First-principles data

We ran PET-MAD-S 1.6 (machine-learned potential) on substitutional Sr on the La site in hexagonal IrLa (No. 194) (1-in-16 replacement) and found that its substitution energy is 1.60 eV. When substitutional P on the S site (site 1 of 2) in trigonal ordered Hf$_{0.75}$Zr$_{0.25}$S$_{0.5}$Se$_{1.5}$ (No. 156) (1-in-8 replacement) is calculated with rVV10, the substitution energy is 2.39 eV. When substitutional Ga on the Be site (site 1 of 2) in monoclinic Be$_{2}$MgTe$_{3}$ (No. 9) (1-in-12 replacement) is calculated with r²SCAN, the substitution energy is 1.25 eV. When Pb substituting for Bi in SrBi2O4 (R-3m) (1 in 8) is calculated with DFT-LDA (remark: doubtful: it includes the strain energy of another functional's geometry), the substitution energy is 1.24 eV. We ran MACE-MPA-0 (machine-learned potential) on substitutional S on the As site (site 1 of 2) in monoclinic AsGa$_{3}$NP (No. 8) (1-in-6 replacement) and found that its substitution energy is -0.69 eV. We ran r²SCAN on substitutional W on the Ta site (site 1 of 2) in 4Hc-Se$_{2}$Ta (1-in-12 replacement) (remark: doubtful: it includes the strain energy of another functional's geometry) and found that its substitution energy is 1.09 eV. When Ga substituting for Se (site 1 of 2) in SeS2 (P1) (1 in 12) is calculated with TM (remark: doubtful: it includes the strain energy of another functional's geometry), the substitution energy is 0.28 eV. We ran rMS-RPBEl on substitutional Cd on the Sn site in Cu3Au-type Pt$_{3}$Sn (1-in-8 replacement) (remark: doubtful: it includes the strain energy of another functional's geometry) and found that its substitution energy is 0.58 eV. When Te substituting for Bi (site 2 of 2) in SrPdBi2O6 (R3) (1 in 8) is calculated with r²SCAN (remark: doubtful: the cells may differ in a second way, such as a distortion that only some of them made, so their differences needn't come from the stated change), the substitution energy is 1.22 eV. When substitutional N on the C site (next to 3 Ta and 3 V) in rhombohedral C$_{2}$CrTaV (No. 160) (1-in-14 replacement) is calculated with MS0 (remark: doubtful: it includes the strain energy of another functional's geometry), the substitution energy is -0.88 eV. When substitutional Sn on the Ga site in hexagonal Al$_{5}$Ga (No. 187) (1-in-4 replacement) is calculated with HSE (remark: doubtful: it includes the strain energy of another functional's geometry), the substitution energy is 0.67 eV. When substitutional Ba on the Sr site (site 1 of 2) in orthorhombic Bi$_{2}$O$_{7}$Sr$_{2}$ (No. 74) (1-in-8 replacement) is calculated with HSE, the substitution energy is 0.47 eV. When substitutional Cu on the Ni site (next to 3 B and 10 Ni) in triclinic BNi$_{3}$ (No. 1) (1-in-24 replacement) is calculated with r²SCAN, the substitution energy is 0.33 eV. We ran r²SCAN on substitutional Ti on the Y site in double perovskite Ba$_{2}$O$_{6}$SbY (1-in-4 replacement) and found that its substitution energy is 2.56 eV. When Sn substituting for In (site 2 of 3) in PtIn5 (Fmmm) (1 in 20) is calculated with SevenNet-l3i5 (machine-learned potential), the substitution energy is 0.11 eV. When S substituting for N in Nb2WCN2 (P-6m2) (1 in 8) is calculated with r2SCAN+SOC, the substitution energy is 2.11 eV. We ran r2SCAN+rVV10 on Ca substituting for Mg (site 2 of 2) in Mg2ZnWO6 (R3) (1 in 8) and found that its substitution energy is -0.38 eV. When substitutional Mo on the Bi site (next to 4 Se and 2 Te) in monoclinic Bi$_{3}$Se$_{3}$Te (No. 11) (1-in-12 replacement) is calculated with DFT-LDA (remark: doubtful: it includes the strain energy of another functional's geometry), the substitution energy is 2.39 eV. We ran r²SCAN on substitutional Te on the As site (site 4 of 4) in triclinic As$_{2}$BiS$_{4}$ (No. 1) (1-in-8 replacement) and found that its substitution energy is 0.75 eV. When substitutional Hg on the In site in cubic In$_{2}$O$_{7}$Si$_{2}$ (No. 227) (1-in-8 replacement) is calculated with optPBE-vdW (remark: doubtful: it includes the strain energy of another functional's geometry), the substitution energy is 4.63 eV. We ran rev-vdW-DF2 on substitutional Ta on the La site in double perovskite GeLa$_{2}$MgO$_{6}$ (1-in-6 replacement) (remark: doubtful: it includes the strain energy of another functional's geometry) and found that its substitution energy is 4.57 eV. When substitutional N on the O site in cubic O$_{2}$U (No. 225) (1-in-16 replacement) is calculated with GGA-PBEsol, the substitution energy is 2.51 eV. When substitutional Mg on the Bi site in cubic AgBiCl$_{6}$Fr$_{2}$ (No. 225) (1-in-4 replacement) is calculated with HSE (remark: doubtful: it includes the strain energy of another functional's geometry), the substitution energy is -0.99 eV. When substitutional Nb on the Ta site in tetragonal AsTa (No. 109) (1-in-18 replacement) is calculated with HSE, the substitution energy is -0.30 eV.